Ir3Zn [R-3m, no. 166] by r2SCAN meta-GGA -> shear modulus 130 GPa, E-modulus 340 GPa
Cd2Hg2MgSe5 [I-4m2, no. 119] by r2SCAN+rVV10 -> shear modulus 14 GPa, E-modulus 39 GPa
Ca2GaO6Sb [P2_1/c, no. 14] by r2SCAN meta-GGA -> shear modulus 90 GPa, E-modulus 231 GPa
Sc2Mg5In [Amm2] by r2SCAN meta-GGA -> shear modulus 27 GPa, E-modulus 69 GPa
InS2Se2Ta2 [Imm2, no. 44] by r2SCAN meta-GGA -> shear modulus 27 GPa, E-modulus 69 GPa
Be3Nb2Si [Fmmm, no. 69] by r2SCAN meta-GGA -> shear modulus 144 GPa, E-modulus 340 GPa
NiO5Ti2 [Cmcm, no. 63] by r2SCAN meta-GGA -> shear modulus 74 GPa, E-modulus 196 GPa
Li3MgPd2 [Pmm2] by r2SCAN+rVV10 -> shear modulus 21 GPa, E-modulus 55 GPa
AlCaNi2 [P6_3/mmc, no. 194] by r2SCAN meta-GGA -> shear modulus 34 GPa, E-modulus 87 GPa
Pt3Bi4Te2 [P3] by r2SCAN+rVV10 -> shear modulus 40 GPa, E-modulus 105 GPa
PdPtSi2 [P21/m] by r2SCAN meta-GGA -> shear modulus 76 GPa, E-modulus 199 GPa
Al3Ga12InN16 [I-43m, no. 217] by r2SCAN meta-GGA -> shear modulus 110 GPa, E-modulus 278 GPa
tr6-calcium disilicide by r2SCAN meta-GGA -> shear modulus 44 GPa, E-modulus 107 GPa
Ga2La3Pd6 [Im-3m, no. 229] by r2SCAN meta-GGA -> shear modulus 38 GPa, E-modulus 98 GPa
AsCd2P3Sn2 [C2, no. 5] by r2SCAN+rVV10 -> shear modulus 30 GPa, E-modulus 77 GPa
As2PtRb2 [Cmcm, no. 63] by r2SCAN+rVV10 -> shear modulus 12 GPa, E-modulus 31 GPa
Ta2TiW8 [C2/m, no. 12] by r2SCAN meta-GGA -> shear modulus 110 GPa, E-modulus 290 GPa
Au2Sn3 [P6_3/mmc, no. 194] by r2SCAN meta-GGA -> shear modulus 16 GPa, E-modulus 46 GPa
Bi3InO6 [R-3, no. 148] by r2SCAN meta-GGA -> shear modulus 32 GPa, E-modulus 84 GPa
NaScP2S6 [Fdd2] by r2SCAN meta-GGA -> shear modulus 9 GPa, E-modulus 24 GPa
Au3CrIn20Se32 [Fmm2, no. 42] by r2SCAN+rVV10 -> shear modulus 15 GPa, E-modulus 39 GPa
CaCu3Mn2O12Ru2 [Pn-3, no. 201] by r2SCAN meta-GGA -> shear modulus 108 GPa, E-modulus 277 GPa
HfO3Zn [R-3, no. 148] by r2SCAN meta-GGA -> shear modulus 43 GPa, E-modulus 119 GPa
ZnTe [F-43m] by r2SCAN meta-GGA -> shear modulus 25.2 GPa, E-modulus 64.7 GPa [measured: shear modulus 23.5 GPa, Young's modulus 60 GPa (polycrystal, 298 K)]
IrNi2 [Cmcm, no. 63] by r2SCAN meta-GGA -> shear modulus 111 GPa, E-modulus 287 GPa
O24TeW7 [P1, no. 1] by r2SCAN meta-GGA -> shear modulus 55 GPa, E-modulus 123 GPa
Bi2LiPd2 [P-6m2, no. 187] by r2SCAN meta-GGA -> shear modulus 21 GPa, E-modulus 59 GPa
Al20Cr2Y [Fd-3m, no. 227] by r2SCAN meta-GGA -> shear modulus 57 GPa, E-modulus 143 GPa
As24N8RhSn15Zn16 [P1, no. 1] by r2SCAN meta-GGA -> shear modulus 38 GPa, E-modulus 98 GPa
Ag7BaCl12 [Im-3, no. 204] by r2SCAN+rVV10 -> shear modulus 8 GPa, E-modulus 23 GPa
Co2O4Sr [Pmmn, no. 59] by r2SCAN meta-GGA -> shear modulus 70 GPa, E-modulus 182 GPa
O4TeZn [Cmmm, no. 65] by r2SCAN meta-GGA -> shear modulus 72 GPa, E-modulus 185 GPa